Calculated properties

## monoclinic GaInO4Zn (P2/m), Mn_{Ga}, Ga and Zn ordered in rows, charge -1, spin 5/2, about Cs symmetry, nucleus: O with 2 Zn at 1.93 Å, 1 Ga at 2.01 Å and 1 Mn at 2.06 Å, 2.06 Å from the atom with the most spin
r2SCAN on HSE06 geometries results
eQV_zz/h at the ¹⁷O nucleus: 1.17 MHz
N↑ − N↓ in the atom's Voronoi cell: 0.076 electrons

## monoclinic Ga2O3, Ca_{Ga}–v_{O} complex, charge +2, spin 1/2, on the Ga site with 4 O at a mean 1.84 Å and the O site with 3 Ga at a mean 1.91 Å, about C1 symmetry, nucleus: O with 3 Ga at 1.86 to 1.90 Å, 2.89 Å from the atom with the most spin
r2SCAN on HSE06 geometries results
eQV_zz/h at the ¹⁷O nucleus: 5.63 MHz
N↑ − N↓ in the atom's Voronoi cell: 0.035 electrons